Simulation summary

GaN (gallium nitride), gallium vacancy defect paired with manganese substituting for gallium (VGa–MnGa), charge 0, spin 5/2, about Cs symmetry, nucleus: Mn with 4 N at 1.72 to 1.98 Å, part of the defect and with the most spin by DFT-HSE06 (remark: not checked against measurements; may be spin-contaminated) -> e²Qq/h (⁵⁵Mn) 76.4 MHz, asymmetry parameter η 0.55